DFT results

Q: What does r²SCAN give for BaClBr (P4/nmm)?
A: The calculated smallest direct gap is 5.239 eV.

Q: What does SCAN give for WRu2Ni (I4/mmm)?
A: The calculated band gap is 0.00 eV.

Q: What does HSE06+D3(BJ) give for CdSnS3 (R-3)?
A: The calculated band gap is 1.70 eV.

Q: What does r²SCAN give for ScPtPd2 (P4/mmm) (P = 15 GPa)?
A: The density of states within about 0.2 eV of the Fermi level is 0.644 states/eV per atom and the mean Fermi velocity is 4.051 10⁵ m/s.